According to RPBE//r2SCAN+rVV10, the etch step (*Si)(*SiH)2Si• + CF3I(g) → (*Si)(*SiH)2SiI + CF3(g) (the dangling bond taking I from CF3I) on (110)-oriented silicon in which every top surface atom carries one H atom (A_cell = 1.25 nm²) (remark: r2SCAN+rVV10 missed its lab check on barriers; a barrierless path may exist; semilocal DFT tends to lower or remove radicals' barriers; the saddle may be that of another motion) has a forward barrier from the adsorbed state of -0.01 eV, a TS energy relative to isolated reactants of 0.11 eV, a reverse barrier from the adsorbed products of 0.28 eV and an effective activation energy E_a,eff (largest rise from any state to any subsequent state, desorption included) of 0.13 eV.

At the RPBE//r2SCAN+rVV10 level, the reaction NH3 → NH2* + H* (dissociative adsorption) on Ge(100)-p(2×2) with tilted dimers and no adsorbates (in-plane supercell area 1.28 nm²) (remark: r2SCAN+rVV10 missed its lab check on barriers) shows an E_a (relative to the adsorbed state) of 1.29 eV, an E_TS relative to separated reactants of 0.65 eV and a reverse barrier height E_b,rev of 0.80 eV.

At the HSE06-D3(BJ)//r2SCAN+rVV10 level, the reaction O-Cr(C5H5)* + H2O → O-Cr(OH)* + CpH (co-reactant's ligand exchange; following O-H* + CrCp2 → O-Cr(C5H5)* + CpH; the grafted Cr is bonded to one O and one OH of the surface) on hydroxylated α-cristobalite SiO₂(101) with 4.9 single silanols per nm² (in-plane supercell area 1.63 nm²) (remark: r2SCAN+rVV10 missed its lab check on barriers; a lower path may exist) shows an E_a (relative to the adsorbed state) of 1.09 eV, an E_TS relative to separated reactants of 0.26 eV, a reverse barrier from the adsorbed products of 0.72 eV and an E_a,overall incl. desorption (largest energy increase from any state to a later one) of 1.53 eV.